DFT results

When Sn4Fe (space group I4/mmm) is calculated with PBEsol+DMFT, the maximum PM-phase persistent d-shell moment is 0.572 Bohr magnetons, the instantaneous d-shell moment (maximum over sites) is 1.760 Bohr magnetons and the quasiparticle mass enhancement is 1.458.
We ran PBEsol on CsZnSbBr4Cl2 (space group C2) and found that its isotropic aggregate V_P is 2.342 km s⁻¹, its polycrystalline transverse sound velocity is 1.105 km s⁻¹ and its Debye temperature (elastic) is 112.3 K.
When Ga2BaSb (space group P4mm) is calculated with PET-OMat-S (machine-learned potential), the Hill shear modulus is 16.11 GPa, the Hill-averaged Young's modulus is 41.18 GPa, the C11 is 52.13 GPa, the C12 is 20.34 GPa, the C13 is 20.74 GPa and the C33 is 50.35 GPa.
When Lu3Sb2S (space group P-3m1) (on the lattice of Sc3Sb2S) is calculated with HSE06, the computed energy gap is 0.0 eV.